DFT results

Calculations on the reaction Cl* + H* → HCl(g) (recombinative desorption) with one atom from each of two neighbouring top atoms that aren't dimerised (SiH-Cl and GeH-H) on otherwise H-covered Si(001)-2×1 (2.36 nm² cell) with HSE06-D3(BJ)//r2SCAN+rVV10 (remark: r2SCAN+rVV10 missed its lab check on barriers; a lower path may exist) yield an activation energy barrier (Ea) of 2.06 eV and an Ea,rev (from adsorbed products) of 1.45 eV.
Calculations on the etch step (*O)SiF3 + CF2(g) → SiF3-CF2-*O (CF2 inserting into the Si-O back bond; once the site has reacted with 2 HF) on (101) surface of α-cristobalite SiO2 with 4.9 fluorine atoms per square nanometer (1.63 nm² supercell) with HSE06-D3(BJ)//r2SCAN+rVV10 with a CCSD(T) cluster correction (remark: r2SCAN+rVV10 missed its lab check on barriers) yield an energy barrier from the adsorbed reactants to the transition state of 1.31 eV, a transition-state energy minus the sum of the isolated reactant energies of 0.88 eV and a backward activation energy Ea,b of 1.51 eV.